Calculated properties

CsCl-type AuZn, (110)-oriented single crystal, current in the (110) plane at 90° to [001], completely diffuse boundary scattering at the surfaces | r²SCAN + a Boltzmann size-effect model (remark: not checked against measurements; its bulk resistivity comes from a calculation that missed its lab check; the phonons aren't converged; the lattice has imaginary phonons at 295 K in one or more functionals) | square-wire resistivity at 295 K (5 nm wide) 28.9 μΩ cm | square-wire resistivity at 295 K (10 nm wide) 19.3 μΩ cm | square-wire resistivity at 295 K (20 nm wide) 14.6 μΩ cm
L12 NbRu3 [Pm-3m], (001) top surface, current along [100], single crystal with fully diffuse surfaces | r²SCAN + a Boltzmann size-effect model (remark: not checked against measurements; its bulk resistivity comes from a calculation that missed its lab check) | square-wire resistivity at 295 K (5 nm wide) 23.1 μΩ cm | square-wire resistivity at 295 K (10 nm wide) 18.0 μΩ cm | square-wire resistivity at 295 K (20 nm wide) 15.4 μΩ cm
tetragonal YAu2 [I4/mmm], (100) single crystal, transport along [010], fully diffuse surface scattering (p = 0) | r²SCAN + a Boltzmann size-effect model (remark: not checked against measurements; its bulk resistivity comes from a calculation that missed its lab check) | square-wire resistivity at 295 K (5 nm wide) 40.7 μΩ cm | square-wire resistivity at 295 K (10 nm wide) 26.5 μΩ cm | square-wire resistivity at 295 K (20 nm wide) 19.2 μΩ cm
HfRh3 [Pm-3m], (110) top surface, current along [001], single crystal with fully diffuse surfaces | r²SCAN + a Boltzmann size-effect model (remark: not checked against measurements; its bulk resistivity comes from a calculation that missed its lab check) | square-wire resistivity at 295 K (5 nm wide) 23.8 μΩ cm | square-wire resistivity at 295 K (10 nm wide) 17.6 μΩ cm | square-wire resistivity at 295 K (20 nm wide) 14.4 μΩ cm